Simulation summary

CuGaSSe(0 1 0) in Cc, 7.7 Å film / DFT (PBE) / CBM depth below vacuum: 3.98 eV
NaAlSi in P4/nmm, (100) surface, 8.1 Å film / AM05 / CBM depth below vacuum: 2.98 eV